| Compound | System | Functional | Remark | ¹³⁹La Fermi contact hyperfine coupling [MHz] | ¹³⁹La dipolar hyperfine term A$_{dip}$ (A∥ = A$_{iso}$ + 2A_dip) [MHz] |
|---|---|---|---|---|---|
| hexagonal lanthanum oxide | vacancy–vacancy complex (V$_\text{O}$–V$_\text{O}$), charge -2, spin 1, on the O site with 6 La at a mean 2.73 Å and the O site with 4 La at a mean 2.39 Å, about Cs symmetry, nucleus: La with 6 O at 2.41 to 3.05 Å, with the most spin | PBEsol on HSE06 geometries | hardly checked against measurements for such a metal; the orbital term is left out, and may be large; the isotropic part lacks core polarization | 132 | 6.17 |